Computed values

B1 calcia by HSEsol → isotropic shear modulus 85.1 GPa, isotropic Young's modulus 207 GPa, isotropic Poisson's ratio 0.218, elastic constant C11 242 GPa, elastic constant C12 62.9 GPa, elastic constant C13 62.9 GPa [experiment: shear modulus = 74 GPa (single crystal, 273 K), Young's modulus = 200 GPa (ceramic), Poisson's ratio = 0.21 (lime), C11 = 224 GPa (cubic), C12 = 59 GPa (NaCl type, single crystal, 298 K, adiabatic)]
Cu12Sb4S13 [I-43m] by PBE0 → lattice constant a 10.390 Å [experiment: a = 10.327 Å (tetrahedrite, 298 K, X-ray diffraction)]